First-principles data

Formula  Symmetry  Case  Method  Remark  Result
Ta  Im-3m  freestanding 1.97-nm-diameter nanowire oriented along the [111] direction, longitudinal transport at 300 K, 48 atoms per period, from projections onto atom-centered spheres  r²SCAN  its moments are unsure; another spin state competes; the k-mesh may miscount a channel  share of the ballistic conductance (on the undercoordinated atoms) 49.0 %
gas-phase ion-pair formation e⁻ + Co(vtms)(CO)2(NO) → Co(vtms)(CO)2⁺ + NO⁻ + e⁻  -  vtms: vinyltrimethylsilane  r2SCAN-D4//ωB97X-D3(BJ)  not checked against measurements  thermochemical threshold energy at 0 K 8.92 eV
α-cristobalite SiO2(101) with 2.4 OSiMe3 and 2.4 OH per nm²  -  O atom (in a molecule with no bond to the surface; bonded to C; accepting an H bond from O) of intact adsorbed butanal, coverage 0.61 per nm²  PBEsol ΔSCF on r2SCAN+rVV10 geometries  not checked against measurements; one of several forms of this termination; at best metastable, as a reacted form is lower; less sure, as electrons probably drifted into a level that the hole pulls down  core-level O 1s binding-energy shift (relative to O bonded to C in gaseous butanal) -0.77 eV
In-Zn-O in the amorphous phase (In:Zn at. ratio 1:2)  -  metal with a share of the trapped electrons at an O vacancy (charge 0)  LAK ΔSCF on r2SCAN geometries  not checked against measurements; a learned potential made the glass; some sites may ionize in a larger cell; some sites aren't minima in HSE06; some sites include a lasting rearrangement of the glass  core-level In 3d binding-energy shift (relative to its element's mean in the defect-free film, mean over 21 sites where that is In) -0.22 eV; core-level In 3d binding-energy shift (relative to its element's mean in the defect-free film, lowest of 21 sites where that is In) -0.65 eV; core-level In 3d binding-energy shift (relative to its element's mean in the defect-free film, highest of 21 sites where that is In) 0.25 eV; scatter (1σ) of the core-level In 3d binding-energy shift (over 21 sites where that is In) 0.28 eV; core-level In 3d binding-energy shift (relative to its element's mean in the defect-free film, mean over the 6 sites where it's bonded to 3 O) -0.09 eV; core-level In 3d binding-energy shift (relative to its element's mean in the defect-free film, mean over the 10 sites where it's bonded to 4 O) -0.20 eV